Calculated properties

| Crystal | System | Theory | Remark | net areal density of Cu atoms added per cycle at 300 °C [atoms/nm²] | net areal density of Cu atoms added per cycle at 400 °C [atoms/nm²] |
|---|---|---|---|---|---|
| thermal ALD of Cu on Cu(111) cycling Cu(dmap)2 (step 1), O$_2$ (step 2) and H$_2$ (step 3) | doses: 10 Pa for 2 s then 100 Pa for 10 s then 100 Pa for 10 s, with 5 s purges, dmap: 1-dimethylamino-2-propoxide | a mean-field microkinetic model on RPBE//rev-vdW-DF2 (worse than guessing on published processes) | this model missed its lab check; deposition by the precursor itself is probably false at low temperatures; the precursor already loosens a ligand as it lands; the model has no sink for the precursor's carbon, so any that stays limits growth; saturation is unsure, as dense layers rebuild the surface; no growth of Cu; that may be false, as this functional puts deposition too far uphill | 0.00 | 0.00 |